DFT results

* ordered Cd0.5Mg0.5S0.5Te0.5 (Pmm2): r²SCAN volume 29 Å³ per atom
* ordered Cd0.25Hg0.25Zn0.5Se (P-42m): vdW-DF2 volume 29 Å³ per atom
* InB3N4 (P-43m): GFN1-xTB (tight binding) volume 8 Å³ per atom
* InAlP2 (P-4m2), +2% biaxial strain in the (001) plane: r²SCAN volume 23 Å³ per atom